DFT results

formula, symmetry, case, theory, result
InYAgNaI₆, R3, "biaxial ε∥ = +1%, (0001) plane", r2SCAN, lowest ω_opt(Γ) (< 0 if imaginary) 29.10 cm^-1
Ni₃MgS₄, P4̄3m, +3% [001]/[110] shear strain, r2SCAN, lowest ω_opt(Γ) (< 0 if imaginary) 98.19 cm^-1
AgKTe, P6̄m2, -, r2SCAN, lowest ω_opt(Γ) (< 0 if imaginary) 59.19 cm^-1; isotropic average of the lattice thermal conductivity tensor at 300 K 1.488 W/(m K); phonon thermal conductivity perpendicular to the c-axis at 300 K 1.899 W/(m K); lattice contribution to the c-axis thermal conductivity at 300 K 0.665 W/(m K); average κL at 300 K (isotopically pure) 1.495 W/(m K)
Mg8SeSTe6, Pm, -, HSE06, lowest ω_opt(Γ) (< 0 if imaginary) 43.35 cm^-1
BaRbSb, P6₃/mmc, -, PBEsol, lowest ω_opt(Γ) (< 0 if imaginary) 51.38 cm^-1; isotropic average of the lattice thermal conductivity tensor at 300 K 1.038 W/(m K); phonon thermal conductivity perpendicular to the c-axis at 300 K 0.989 W/(m K); lattice contribution to the c-axis thermal conductivity at 300 K 1.135 W/(m K); average κL at 300 K (isotopically pure) 1.041 W/(m K)
In2GeS, R-3m, -, r2SCAN, lowest ω_opt(Γ) (< 0 if imaginary) 82.49 cm^-1
HgAg₂SiSe₃Te, Cm, "biaxial ε∥ = +0.75%, (001) plane", PBEsol, lowest ω_opt(Γ) (< 0 if imaginary) 15.27 cm^-1
lithium orthotantalate (Li₃TaO₄), I4̄2m, lattice fixed to that of Li₃VO₄, r2SCAN, lowest ω_opt(Γ) (< 0 if imaginary) 253.9 cm^-1; mean high-frequency relative permittivity 3.058; orientationally averaged refractive index in the long-wavelength limit 1.749; birefringence (ne − no) -0.013